{"formula": "asymmetric CSL boundary of fcc Cu with an F interstitial, Σ75, 52.2°, (3 4̄ 0)/(2 1̄1 10)", "case": "site no. 57 of 62 in order of increasing energy from a machine-learning potential, 1.04 solutes per nm²", "xc": "RPBE", "remark": "not checked against measurements; it moved off that site as it relaxed", "segregation energy, E_seg = E(segregated) − E(most stable site in bulk Cu) [eV]": -0.88}
{"formula": "Al diffusion along the coincidence interface of Cu(111) with C-terminated 3C-SiC(-1-1-1)", "case": "13:9 heterointerface supercell, azimuthal angle 13.9°, misfit strain of -1.4% and -1.4% accommodated in SiC", "xc": "DFT-PBEsol", "remark": "the same calculation in r2SCAN missed its lab check; an idealized interface", "E_segr vs the solute in its ground-state site in bulk Cu (<0 = bound) [eV]": -0.32}